Task: estimate the GLLB-SC result for a 2D sheet of Bi2S3 (strained -1% along both in-plane axes).
Answer: hole effective mass (harmonic mean over directions) 1.058 mₑ

Q: What does DFT-LDA give for Pb2AsTaO6 (Amm2)?
A: The hole effective mass (harmonic mean over directions) is 0.343 mₑ.

Q: What does DFT (PBE) give for InGaO3 II?
A: The hole effective mass (harmonic mean over directions) is 1.559 mₑ.

Task: estimate the DFT (PBE) result for Zn2NBr (Pnma) (+2.4% biaxial (100) strain at constant perpendicular cell length) (remark: doubtful).
Answer: hole effective mass (harmonic mean over directions) 0.718 mₑ

Q: What does GFN1-xTB (tight binding) give for ordered Sn0.2Si0.8C (R3m)?
A: The hole effective mass (harmonic mean over directions) is 1.161 mₑ.

Q: What does DFT-LDA give for TlMnF3 (Pm-3m) (under uniaxial strain of +0.75% in the [001] direction) (remark: doubtful)?
A: The hole effective mass (harmonic mean over directions) is 3.181 mₑ.

Q: What does r2SCAN meta-GGA give for ordered AgTa0.5Nb0.5O3 (R3) (+2.4% biaxial (11-20) strain at constant perpendicular cell length) (remark: doubtful)?
A: The hole effective mass (harmonic mean over directions) is 2.020 mₑ.

Task: estimate the r2SCAN meta-GGA result for PbCdS2 (P3m1) (at p = 4 GPa).
Answer: hole effective mass (harmonic mean over directions) 0.621 mₑ

Q: What does r2SCAN meta-GGA give for ordered GeZr0.5Ti0.5O3 (I4mm)?
A: The hole effective mass (harmonic mean over directions) is 0.681 mₑ.

Q: What does DFT (PBEsol) give for CsCNTe (Pnma) (remark: doubtful)?
A: The hole effective mass (harmonic mean over directions) is 1.637 mₑ.

Task: estimate the DFT-LDA result for Al6PAs2Sb3 (P3m1).
Answer: hole effective mass (harmonic mean over directions) 0.261 mₑ

Task: estimate the DFT (PBE) result for Pb2ZrSnO6 (Pmm2).
Answer: hole effective mass (harmonic mean over directions) 0.607 mₑ